DFT results

| Formula | Symmetry | Case | Functional | Remark | Result |
|---|---|---|---|---|---|
| La2Zr2O7 | Fd-3m | C substituting for O (next to 4 La), 1 in 28 | AM05 | - | total magnetic moment per cell 1.999 μ_B; maximum local spin moment 0.707 μ_B |
| Li4Mn2Br7Cl | Imm2, No. 44 | far configuration | DFT-r2SCAN | - | total magnetic moment per cell 20 μ_B; maximum local spin moment 4.600 μ_B; defect pairing energy (negative when pairing is favourable) -0.002 eV |
| ZrMo2O8 | P-3m1 | As substituting for Mo, 16.7% As | HSE12s | - | total magnetic moment per cell 1 μ_B; maximum local spin moment 0.688 μ_B |
| scheelite-type strontium molybdate | - | Y substitutional on Mo (Y_Mo), 25% Y substitution | DFT-PBEsol | - | total magnetic moment per cell 3 μ_B; maximum local spin moment 0.498 μ_B |
| Sr4P2ClBr | P2/m | K substituting for Sr (next to 1 Br, 2 Cl and 3 P), 1 in 16 | BLYP | - | total magnetic moment per cell 0.999 μ_B; maximum local spin moment 0.268 μ_B |
| LaOH | R-3m | neutral H vacancy, 24-atom cell | PBEsol+D3 | - | total magnetic moment per cell 1 μ_B; maximum local spin moment 0.227 μ_B |
| RbICl | P-1 | Ca substituting for Rb, 1 in 10 | DFT-r2SCAN | - | total magnetic moment per cell 1 μ_B; maximum local spin moment 0.333 μ_B |
| Ca2VO3 | C2/m, No. 12 | Zr substitutional on vanadium (Zr_V), 1/8 substitution | r2SCAN+rVV10 | - | total magnetic moment per cell 1 μ_B; maximum local spin moment 2.307 μ_B |
| MgCd2Zn2O5 | Cm, No. 8 | Fe substitutional on Zn (Fe_Zn) (site 2 of 2), 1/6 substitution | SOGGA11 | doubtful: the moment doesn't fit the electron count, so bands are partly filled on this k-mesh | total magnetic moment per cell 4.816 μ_B; maximum local spin moment 3.830 μ_B |
| rhombohedral UCaO4 | - | neutral F in an interstitial position (F_i), 24-atom supercell | DFT-PBEsol | - | total magnetic moment per cell 1 μ_B; maximum local spin moment 0.188 μ_B |
| magnesium telluride (MgTe) | F-43m, No. 216 | Ga substitutional on Mg (Ga_Mg), 1/16 substitution | DFT (LDA) | doubtful | total magnetic moment per cell 0.499 μ_B; maximum local spin moment 0.097 μ_B |
| nickel dioxide (NiO2) | - | N substitutional on O (N_O) in a sheet, 1/24 substitution | DFT-r2SCAN | - | total magnetic moment per cell 1 μ_B; maximum local spin moment 0.561 μ_B |
| cubic zirconium vanadate | Pa-3, No. 205 | Lu substitutional on Zr (Lu_Zr), 1/4 substitution | DFT-PBEsol | - | total magnetic moment per cell 1 μ_B; maximum local spin moment 0.052 μ_B |
| Zn3Ga2Se6 | R3, No. 146 | neutral missing Ga atom (v_Ga) (site 2 of 2), 44-atom supercell | DSH | doubtful | total magnetic moment per cell 3 μ_B |
| YInGeS4 | P21 | Cl substituting for S (site 1 of 4), 1 in 16 | DFT-PBEsol | - | total magnetic moment per cell 1 μ_B; maximum local spin moment 0.193 μ_B |
| SrCrF4 | I4/mcm, No. 140 | neutral missing F atom (v_F), 24-atom supercell | TASK | - | total magnetic moment per cell 17 μ_B; maximum local spin moment 4.292 μ_B |
| Ni2GeO4 | Fd-3m | Ta substituting for Ge, 1 in 4 | rMS-RPBEl | - | total magnetic moment per cell 15.04 μ_B; maximum local spin moment 1.600 μ_B |
| Ba2Nb2O7 | Cmc21, No. 36 | Hf substitutional on Nb (Hf_Nb) (6-fold site), 1/8 substitution | DFT (LDA) | - | total magnetic moment per cell 0.998 μ_B; maximum local spin moment 0.378 μ_B |
| MgZn7O8 | R3m, No. 160 | Ni substitutional on Zn (Ni_Zn) (site 4 of 7), 1/21 substitution | EV93 | - | total magnetic moment per cell 2.01 μ_B; maximum local spin moment 1.588 μ_B |
| Sr2ZnTe2F2 | P-4m2, No. 115 | Co substitutional on Zn (Co_Zn), 1/4 substitution | r2SCAN+rVV10 | - | total magnetic moment per cell 3 μ_B; maximum local spin moment 2.361 μ_B |
| HfTiSe4 | P2/m, No. 10 | vanadium substitutional on Ti, 1/4 substitution | HSE06+D3(BJ) | - | total magnetic moment per cell 1.714 μ_B; maximum local spin moment 1.836 μ_B |
| Ni3Zn2O8 | C2/m | S substituting for O (next to 3 Ni), 12.5% S | DFT-PBEsol | doubtful: the moment doesn't fit the electron count, so bands are partly filled on this k-mesh | total magnetic moment per cell 0.839 μ_B; maximum local spin moment 0.425 μ_B |
| MoO3-II | P21/m | Fe substituting for Mo, 1 in 8 | r2SCAN+rVV10 | doubtful | total magnetic moment per cell 4 μ_B |
| Cd3Sn3WO12 | R3, No. 146 | neutral missing Sn atom (v_Sn), 38-atom supercell | r2SCAN+D3(BJ) | - | total magnetic moment per cell 4 μ_B; maximum local spin moment 0.728 μ_B |